HSE06 hybrid DFT run on H-decorated O vacancy near the interface of amorphous Al2O3 on amorphous InGa3Zn2O8, 2.0 Å into the a-Al2O3 from interface 1 (remark: one site in one model; includes a wider rearrangement of the stack; an unsure charge correction; a lower structure may be missing; the passivant doesn't stay bonded at the defect; binding against interstitial H probably comes from the glass's unlike sites, not an attraction; not checked against measurements) finished: E_bind (> 0 if bound) relative to interstitial H 4.1 Å into amorphous Al2O3, E_F at mid-gap (a-InGa3Zn2O8) = 1.12 eV